Computed values

compound & system & functional & remark & result \\
\hline
a-SiOₓ (x = 1.5, Si44O66 model) & reaction Si-Si + HCl → Si-Cl + H-Si of one molecule with one Si-Si bond, at one 2.31 Å bond picked as typical, with the attacked Si bonded to 1 O and 3 Si, and the leaving Si to 3 O and 1 Si at angles of 105°, 111° and 116° to the bond, at the transition state & r²SCAN+rVV10 & the glass is a bond-switching model; other bonds change too & QTAIM charge of the attacked Si center 1.03 e; Bader charge q(Si) of the leaving atom 2.90 e; AIM charge on the chlorine atom from the reactant molecule -0.56 e; Bader effective charge of the H atom that undergoes transfer -0.58 e \\
amorphous Si:H at 10 at.% H concentration (cell composition H12Si108) & reaction Si-Si + HBr → Si-Br + H-Si of one molecule with one Si-Si bond, at one 2.29 Å bond picked as typical, with the attacked Si bonded to 1 H and 3 Si, and the leaving Si to 4 Si at angles of 103°, 113° and 123° to the bond, in the product & r²SCAN+rVV10 & a learned potential made the glass; other bonds change too; the attacked bond doesn't fully break & QTAIM charge of the attacked Si center 0.57 e; Bader charge q(Si) of the leaving atom -0.09 e; AIM charge on the bromine atom from the reactant molecule -0.61 e; Bader effective charge of the H atom that undergoes transfer -0.74 e \\
hydrogenated amorphous silicon carbonitride (a-SiCN:H, 21 at.% H, Si46N32C26H28 cell) & reaction Si-N + H2 → Si-H + H-N of one molecule with one Si-N bond, at one 1.87 Å bond picked for a low transition state, with the attacked Si bonded to 3 N and 1 C, and the leaving N to 3 Si at angles of 108° and 133° to the bond, in the product & r²SCAN+rVV10 & the glass is a bond-switching model & QTAIM charge of the attacked Si center 2.91 e; Bader charge q(N) of the leaving atom -2.00 e; net Bader charge on the reacting molecule's attacking H -0.68 e; Bader effective charge of the H atom that undergoes transfer 0.44 e \\
amorphous phase of HfSiO4 & reaction Si-O + NH3 → Si-NH2 + H-O of one molecule with one Si-O bond, at one 1.59 Å bond picked as typical, with the attacked Si bonded to 4 O, and the leaving O to 1 Si and 1 Hf at an angle of 157° to the bond, at the transition state & r²SCAN+rVV10 & a learned potential made the glass; the attacked bond doesn't fully break; a higher saddle may lie on the way & QTAIM charge of the attacked Si center 3.23 e; Bader charge q(O) of the leaving atom -1.45 e; AIM charge on the nitrogen atom from the reactant molecule -1.44 e; Bader effective charge of the H atom that undergoes transfer 0.62 e \\
amorphous phase of Hf2Si2O5N2 & reaction Si-N + HBr → Si-Br + H-N of one molecule with one Si-N bond, at one 1.75 Å bond picked for a low transition state and as typical, with the attacked Si bonded to 2 O and 2 N, and the leaving N to 3 Si at angles of 110° and 120° to the bond, in the product & r²SCAN+rVV10 & a learned potential made the glass; other bonds change too; the attacked bond doesn't fully break & QTAIM charge of the attacked Si center 3.02 e; Bader charge q(N) of the leaving atom -2.00 e; AIM charge on the bromine atom from the reactant molecule -0.59 e; Bader effective charge of the H atom that undergoes transfer 0.47 e \\
amorphous carbon-doped silicon oxide (SiCOH) with a methyl/Si molar ratio of unity (represented by Si22C22O33H66) & reaction Si-CH3 + CH3OH → Si-OCH3 + CH4 of one molecule with one Si-CH3 bond, at one 1.84 Å bond picked as typical, with the attacked Si bonded to 3 O and 1 C, and the leaving C to 3 H and 1 Si at angles of 110°, 111° and 113° to the bond, with the molecule beside it, before it reacts & r²SCAN+rVV10 & the glass is a bond-switching model & QTAIM charge of the attacked Si center 3.15 e; Bader charge q(C) of the leaving atom -0.76 e; AIM charge on the oxygen atom from the reactant molecule -1.18 e; Bader effective charge of the H atom that undergoes transfer 0.62 e \\
amorphous phase of Na2Si2O5 & reaction Si-O + HF → Si-F + H-O of one molecule with one Si-O bond, at one 1.61 Å bond picked as typical, with the attacked Si bonded to 4 O, and the leaving O to 2 Si at an angle of 162° to the bond, before the molecule comes & r²SCAN+rVV10 & a learned potential made the glass & QTAIM charge of the attacked Si center 3.26 e; Bader charge q(O) of the leaving atom -1.66 e \\
hydrogen-free silicon oxycarbide glass with 9 atomic percent carbon (simulated as Si42C10O64) & reaction Si-C + HBr → Si-Br + H-C of one molecule with one Si-C bond, at one 1.85 Å bond picked as typical, with the attacked Si bonded to 3 O and 1 C, and the leaving C to 4 Si at angles of 106°, 114° and 122° to the bond, with the molecule beside it, before it reacts & r²SCAN+rVV10 & the glass is a bond-switching model & QTAIM charge of the attacked Si center 3.14 e; Bader charge q(C) of the leaving atom -2.76 e; AIM charge on the bromine atom from the reactant molecule -0.14 e; Bader effective charge of the H atom that undergoes transfer 0.16 e \\
amorphous Si36O75H6 cell representing SiO2 with one OH per six silicon atoms & reaction Si-OH + HBr → Si-Br + H2O of one molecule with one Si-OH bond, at one 1.61 Å bond picked as typical, with the attacked Si bonded to 4 O, and the leaving O to 1 H and 1 Si at an angle of 125° to the bond, at the transition state & r²SCAN+rVV10 & the glass is a bond-switching model; a higher saddle may lie on the way & QTAIM charge of the attacked Si center 3.19 e; Bader charge q(O) of the leaving atom -1.44 e; AIM charge on the bromine atom from the reactant molecule -0.69 e; Bader effective charge of the H atom that undergoes transfer 0.70 e \\